First-principles data

At the DD-PBE0 on HSE06 geometries level, N on O's site next to N on O's site in alpha-Al2O3 (R-3c) (charge +2, spin 1, about C1 symmetry, nucleus: Al with 5 O at 1.83 to 1.98 Å and 1 N at 2.12 Å, 2.9 Å from the atom with the most spin) (remark: the isotropic part lacks core polarization) shows a ²⁷Al Fermi contact coupling A_iso of 18.1 MHz and a ²⁷Al anisotropic hyperfine constant b (A∥ = a + 2b) of 3.41 MHz.